2H delafossite YCuO2
functional: PET-OMat-S+D3(BJ) (machine-learned potential)
lowest zone-centre optic mode frequency (negative when imaginary): 63.50 cm-1
average lattice thermal conductivity at 300 K: 16.94 W/m-K
κL (⊥ c, 300 K): 15.24 W/m-K
c-axis component of the lattice thermal conductivity tensor at 300 K: 20.32 W/m-K
average lattice thermal conductivity of the isotopically pure crystal at 300 K: 17.08 W/m-K

InTe (space group P-1)
functional: rVV10
maximum phonon frequency at Γ (simulation cell): 172.8 cm-1